DFT results

compound; symmetry; system; functional; result
In3Ga2P4As; Imm2; -1% biaxial strain in the (001) plane; HSE06; "distance from indium to the furthest atom in its first coordination sphere 2.597 Å; lattice strain perpendicular to the (001) planes 0.962 %"
ordered InP0.25As0.25Sb0.5; Pmm2; at 3 gigapascals; r2SCAN; "distance from indium to the furthest atom in its first coordination sphere 2.756 Å; volumetric strain -4.987 %"
GaI4In2Na; P2/m; uniaxial strain ε = -0.75% along [001]; r2SCAN; "distance from indium to the furthest atom in its first coordination sphere 3.498 Å; average lateral strain 0.296 %"
InO3Y; Pnma; ε_biax = -1.5% in the (001) plane; HSE06; "distance from indium to the furthest atom in its first coordination sphere 2.193 Å; lattice strain perpendicular to the (001) planes 1.375 %"
ordered YSc0.5In0.5N2; Pmmm; -; r2SCAN; distance from indium to the furthest atom in its first coordination sphere 2.449 Å
brownmillerite Ba2In2O5; -; ε_biax = +2% in the (001) plane; r2SCAN; "distance from indium to the furthest atom in its first coordination sphere 2.378 Å; lattice strain perpendicular to the (001) planes -1.614 %"